Calculated properties

Calculations on rutile GeO2 (P4_2/mnm, No. 136) (+0.8% uniaxial deformation along [001]) with evGW@r2SCAN yield a theoretical minimum direct band gap of 4.748 eV. As measured, unstrained GeO2 (rutile, P42/mnm) has a band gap of 4.68 eV.
Calculations on LaTeO3F (P-1, No. 2) with PBEsol yield a K0 of 28 GPa.
With GFN1-xTB (tight binding), we obtain for ordered In0.5Al0.5P0.5As0.5 (Pmm2, No. 25) (+1.5% uniaxial deformation along [001]) a lowest q = 0 optical phonon frequency ν_opt (minus sign if imaginary) of 11.57 cm⁻¹.
With HSE06, we obtain for LaCuZnGa2 (I-4m2, No. 119) (remark: without LO-TO splitting) a highest optical phonon frequency at Γ of 212 cm⁻¹.
With PBEsol, we obtain for Ca2Au (Cmce) (+1% uniaxial strain along [100]) an electronic density of states near the Fermi level (within about 0.2 eV) of 0.790 states/eV per atom, a strain energy per atom of 0.067 meV/atom and a σ (uniaxial, tension positive) of 0.156 GPa.
With vdW-DF, we obtain for KAgGeCl6 (F-43m, No. 216) a theoretical bandgap energy of 1.20 eV.
With r2SCAN+D4, we obtain for CsNaPH (P3m1) a cell volume per atom of 27.2 Å3/atom.
Calculations on ordered Ga0.2Al0.8N (Imm2, No. 44) with PBEsol yield a GH of 115.7 GPa, a VRH-averaged elastic modulus E of 290.5 GPa, a Poisson's ratio (Voigt–Reuss–Hill average) of 0.256, an empirically estimated Vickers hardness of 17.47 GPa and a longitudinal wave velocity of the polycrystalline aggregate of 9.555 km/s.
Calculations on HfPtS2Se2 (P3m1) with RPA@r2SCAN yield a formation energy from the elements of -1.03 eV/atom.
With PET-OMat-S (machine-learned potential), we obtain for BaGa4Zn3 (P4/mmm) a GH of 21.65 GPa, a VRH-averaged elastic modulus E of 56.04 GPa, an elastic tensor component C11 of 69.92 GPa, an elastic tensor component C12 of 26.71 GPa, an elastic tensor component C13 of 32.24 GPa and an elastic tensor component C33 of 91.45 GPa.
Calculations on ordered In0.8Ga0.2P0.8As0.2 (Imm2, No. 44) with r2SCAN+SOC yield a cell volume per atom of 25.1 Å3/atom.
Calculations on LaMo2Ga2C (P4/mmm, No. 123) with vdW-DF3-opt2 yield a cell volume per atom of 17.1 Å3/atom.